Simulation summary

With r2SCAN+rVV10 with HSE06 band edges, we obtain for the GaSb (100) (F-43m)/CuSbS2 (001) (Pnma) heterointerface a valence-band offset (GaSb minus CuSbS2) of 1.08 eV and a conduction-band offset (GaSb minus CuSbS2) of 0.05 eV.